First-principles data

α-quartz germanium oxide, F–P defect pair (FO–PGe)
functional: PBE0
binding energy (F<sub>O</sub>[+] + P<sub>Ge</sub>[+] → (F<sub>O</sub>–P<sub>Ge</sub>)[2+], positive means attraction): -0.55 eV

anatase titania in I4<sub>1</sub>/amd, Nb–vacancy defect pair (NbTi–VTi)
functional: DFT-HSE06
remark: the host may rearrange around v_Ti(0)
binding energy (Fermi level in the middle of the gap, positive means attraction): 0.40 eV

θ-aluminium oxide in C2/m, Hf–vacancy defect pair (HfAl–VO)
functional: DFT-HSE06
binding energy (Fermi level in the middle of the gap, positive means attraction): -0.04 eV
binding energy (Fermi level at the conduction band minimum, positive means attraction): 1.26 eV
binding energy (neutral pair from neutral constituents, positive means attraction): 1.15 eV

rhombohedral lanthanum aluminum oxide in R-3c, N–Sr defect pair (NO–SrLa)
functional: PBE0
remark: N_O–Sr_La(+6) may not be converged
binding energy (N<sub>O</sub>[4+] + Sr<sub>La</sub>[2+] → (N<sub>O</sub>–Sr<sub>La</sub>)[6+], positive means attraction): 1.30 eV

beta-gallia in C2/m, Sn–vacancy defect pair (SnGa–VO)
functional: DFT-r2SCAN
binding energy (Sn<sub>Ga</sub>[+] + V<sub>O</sub>[0] → (Sn<sub>Ga</sub>–V<sub>O</sub>)[+], positive means attraction): 0.45 eV

germanium (Ge), vacancy–vacancy defect pair (VGe–VGe)
functional: DFT-HSE06
binding energy (V<sub>Ge</sub>[0] + V<sub>Ge</sub>[0] → (V<sub>Ge</sub>–V<sub>Ge</sub>)[0], positive means attraction): 1.52 eV
binding energy (V<sub>Ge</sub>[−] + V<sub>Ge</sub>[0] → (V<sub>Ge</sub>–V<sub>Ge</sub>)[−], positive means attraction): 1.58 eV

monoclinic zirconium oxide, Cl–Sr defect pair (ClO–SrZr)
functional: PBE0
binding energy (Cl<sub>O</sub>[+] + Sr<sub>Zr</sub>[2−] → (Cl<sub>O</sub>–Sr<sub>Zr</sub>)[−], positive means attraction): 1.04 eV
binding energy (Cl<sub>O</sub>[0] + Sr<sub>Zr</sub>[2−] → (Cl<sub>O</sub>–Sr<sub>Zr</sub>)[2−], positive means attraction): 0.87 eV

zircon-type ZrSiO<sub>4</sub>, F–F defect pair (FO–FO)
functional: PBE0
remark: the host may rearrange around F_O(-1)
binding energy (F<sub>O</sub>[−] + F<sub>O</sub>[−] → (F<sub>O</sub>–F<sub>O</sub>)[2−], positive means attraction): -0.47 eV